Task: estimate the r2SCAN meta-GGA result for an AgNbHf2(110) slab (P4/mmm) (9.5 Å slab).
Answer: ⟨d_NN⟩ 2.846 angstrom, vertical distance between the film's topmost and bottommost nuclei 7.161 angstrom and minimum distance between any two atoms 2.814 angstrom

Task: estimate the MACE-MPA-0 (machine-learned potential) result for Al8P5Bi3 (Pm).
Answer: θ_D from elastic constants 297.2 K

Task: estimate the PET-MAD-S 1.6 (machine-learned potential) result for SnCu2Sc2 (P4/mbm).
Answer: volume 17.9 A^3/atom

Q: What does r2SCAN meta-GGA give for V4NbTi (F-43m)?
A: The N(E) within ~0.4 eV of E_F is 1.660 states/eV per atom.

Task: estimate the DFT (PBEsol) result for a phosphorus-for-nitrogen substitution (P(N)) in Zr2Hf3C4N (R-3m) (1 out of 4).
Answer: N(E) within ~0.4 eV of E_F 0.180 states/eV per atom

Task: estimate the HSE06 hybrid DFT result for a MnScGe(001) slab (I4/mmm) (20.1 Å slab).
Answer: computed bandgap 0.00 eV

Q: What does r2SCAN meta-GGA give for a neutral Ru vacancy in RuRhPt6 (P4/mmm) (32-atom cell)?
A: The N(E) within ~0.4 eV of E_F is 1.452 states/eV per atom.

Task: estimate the optB88-vdW result for GaInSc4Y2C2 (I4/mmm).
Answer: volume 20.0 A^3/atom

Q: What does HSE06 hybrid DFT give for K2H2Co3V2O10 (C2/m)?
A: The max. atomic spin moment m_s is 2.694 Bohr magnetons.

Measurements on undoped SrS (rock salt, Fm-3m) find a band gap of 4.3 eV (indirect).
Task: estimate the RS-DDH result for a neutral H interstitial in rock-salt SrS (Fm-3m) (32-atom cell) (remark: doubtful).
Answer: computed largest gap near E_F 2.306 eV

Q: What does DFT (PBEsol) give for an In5Cu2Sr(010) slab (C2/m) (7.8 Å slab)?
A: The N(E) within ~0.2 eV of E_F is 0.502 states/eV per atom.

Q: What does HSE06+D3(BJ) give for a neutral missing sulfur atom (v(S)) in WSSe (Pnma) (pure-element reservoirs, 24-atom supercell) (remark: doubtful: it includes the strain energy of another functional's geometry)?
A: The formation energy is 4.22 eV.

Task: estimate the PET-MAD-S 1.6 (machine-learned potential) result for As substituting for Ge (site 1 of 3) in Ge3Si (Pmma) (1 in 24).
Answer: energy of substitution 0.39 eV

Q: What does DFT-LDA give for a Mo2W3Ta2(10-11) slab (R-3m) (11.4 Å slab)?
A: The computed bandgap is 0.00 eV.

Q: What does r2SCAN meta-GGA give for a neutral missing germanium atom (v(Ge)) in a sheet of GeTe (36-atom host supercell) (remark: doubtful)?
A: The vacuum work function is 5.00 eV.

Q: What does HSE06 hybrid DFT give for Nb2Ta3TiGe3 (R3)?
A: The computed bandgap is 0.00 eV.

Q: What does r2SCAN meta-GGA give for In4IrCa (Pmma)?
A: The unit-cell parameter a is 8.709 angstrom, the unit cell dimension b is 4.267 angstrom, the c lattice constant is 7.482 angstrom, the volumetric mass density is 8.260 g/cm³, the ⟨d_NN⟩ is 2.799 angstrom and the minimum distance between any two atoms is 2.616 angstrom.

Task: estimate the r2SCAN+SOC result for beta-ThSi2.
Answer: N(E) within ~0.2 eV of E_F 0.450 states/eV per atom and mean carrier speed at the Fermi energy 6.690 10⁵ m/s

Q: What does DFT-LDA give for a sheet of P (P-3m1) (1 layer)?
A: The ionization energy is 6.32 eV.

Task: estimate the MACE-MPA-0 (machine-learned potential) result for Co3Cu4 (R3).
Answer: volume 11.5 A^3/atom

Q: What does r2SCAN meta-GGA give for Y2LaPS2 (P1)?
A: The formation energy per atom is -2.22 eV/atom.

Q: What does r2SCAN+SOC give for La2RuAgC (P4/mmm)?
A: The N(E) within ~0.4 eV of E_F is 0.495 states/eV per atom.

Q: What does SevenNet-0+D3(BJ) (machine-learned potential) give for a fluorine-for-oxygen substitution (F(O)) in a sheet of H2P2ZrO6 (1 out of 18)?
A: The energy of substitution is 0.20 eV.

Task: estimate the HSE06 hybrid DFT result for Ca5As4P4 (C2/m).
Answer: computed largest gap near E_F 1.720 eV and computed electronic gap between occupied and empty levels 1.720 eV

Task: estimate the optB88-vdW result for O substituting for N (site 4 of 5) in TaNb4N5 (Cm) (10% O).
Answer: N(E) within ~0.4 eV of E_F 0.162 states/eV per atom

Q: What does r2SCAN+D3(BJ) give for Cr2Ta2O11 (R-3m) (remark: doubtful)?
A: The hole effective mass m_h* harmonically averaged over directions is 2.172 m_e.

Task: estimate the HSE06 hybrid DFT result for AlScY6N8 (R-3m).
Answer: computed largest gap near E_F 1.134 eV and computed electronic gap between occupied and empty levels 1.134 eV

Task: estimate the HSE06 hybrid DFT result for a Sn4Au2Pd(010) slab (C2/m) (10.4 Å slab).
Answer: computed bandgap 0.00 eV

Task: estimate the r2SCAN+D3(BJ) result for a neutral missing iodine atom (v(I)) in ordered ZrI0.5Br2.5 (Amm2) (pure-element reservoirs, 32-atom supercell).
Answer: formation energy 3.67 eV

Q: What does r2SCAN+D4 give for the (001) surface of BaSe3 (Cmcm) (14.6 Å film)?
A: The surface energy γ is 0.30 J/m².

Q: What does RPA@r2SCAN give for Co2AlSiGe (Cm)?
A: The excess enthalpy over a mechanical mixture of P-3m1 Co2AlSi2 and P-3m1 Co2AlGe2 is 4.368 meV atom⁻¹.

Task: estimate the HSE06 hybrid DFT result for Tl2K4Rb2SeCl7 (P1) (long dopant–dopant distance).
Answer: computed largest gap near E_F 3.091 eV, computed electronic gap between occupied and empty levels 3.091 eV and pair binding energy (negative = bound) -1.773 eV